CGeSi2 [R3m, no. 160], (11-20) surface plane, 5.0 Å slab by PET-OMAD-S (machine-learned potential) (remark: doubtful: the cell, or its vacuum, may be too small for this result) => surface energy per unit area 0.89 J/m2
hcp Tc, (10-10) surface plane, 9.4 Å slab by MACE-MPA-0 (machine-learned potential) => surface energy per unit area 2.69 J/m2
Al2AsBi [P3m1, no. 156], (11-20) surface plane, 12.8 Å slab by LAK (remark: doubtful: it includes the strain energy of another functional's geometry) => surface energy per unit area 0.40 J/m2
NiSi4Ti [P4/mmm, no. 123], (101) surface plane, 12.6 Å slab by r2SCAN => surface energy per unit area 1.49 J/m2
O6Pb2TiZr [Amm2, no. 38], (010) surface plane, 8.0 Å slab by PBEsol => surface energy per unit area 0.76 J/m2
monoclinic OTi, (010) surface plane, 8.2 Å slab by LDA => surface energy per unit area 1.55 J/m2
Te-I, (10-11) surface plane, 8.4 Å slab by PBE+D3(BJ) (remark: doubtful: it includes the strain energy of another functional's geometry) => surface energy per unit area 0.89 J/m2
ordered Hf0.25Zr0.75 [P-6m2, no. 187], (11-20) surface plane, 4.8 Å slab by PBE (remark: doubtful: it includes the strain energy of another functional's geometry) => surface energy per unit area 1.66 J/m2
Ag3Cd [P6_3/mmc, no. 194], (0001) surface plane, 7.1 Å slab by PBEsol => surface energy per unit area 0.91 J/m2
α-Sr2CrO4 [I4/mmm], (001) surface, 6.3 Å film by PBEsol => surface energy per unit area 0.66 J/m2
B2 AlSc, (110) surface plane, 7.1 Å slab by RPBE (remark: doubtful: it includes the strain energy of another functional's geometry) => surface energy per unit area 1.22 J/m2
RuCoNi [P21/m], (010) surface, 3.8 Å film by PBEsol => surface energy per unit area 2.95 J/m2
AgAu2 [Immm, no. 71], (010) surface plane, 4.1 Å slab by EAM (force field) => surface energy per unit area 1.03 J/m2
KYF4 [R-3m], (11-20) surface, 10.1 Å film by PBEsol => surface energy per unit area 0.44 J/m2
AgAl3 [C2/m, no. 12], (100) surface plane, 9.6 Å slab by EAM (force field) => surface energy per unit area 0.96 J/m2
CoPtGeSi [Pmc21], (010) surface, 6.0 Å film by MACE-MPA-0 (machine-learned potential) => surface energy per unit area 1.52 J/m2
rutile O2Sn [P4_2/mnm, no. 136], (100) surface plane, 4.8 Å slab by PBEsol => surface energy per unit area 1.29 J/m2
Ta3Ti [Cmmm, no. 65], (010) surface plane, 7.0 Å slab by EAM (force field) => surface energy per unit area 1.81 J/m2
GaSbZr2 [Amm2, no. 38], (010) surface plane, 5.8 Å slab by PBEsol => surface energy per unit area 1.87 J/m2
α-cristobalite GeO2, (001) surface plane, 7.3 Å slab by SevenNet-0 (machine-learned potential) => surface energy per unit area 1.35 J/m2
HfTa2ZrNbC5 [Imm2], (010) surface, 4.5 Å film by PBEsol => surface energy per unit area 2.00 J/m2
zinc-blende BiIn, (110) surface plane, 4.8 Å slab by PBEsol => surface energy per unit area 0.29 J/m2
L10 CuNi, (101) surface plane, 12.0 Å slab by MEAM (force field) => surface energy per unit area 1.33 J/m2
GeN4Si2 [P2_1/m, no. 11], (010) surface plane, 4.4 Å slab by PBEsol => surface energy per unit area 2.72 J/m2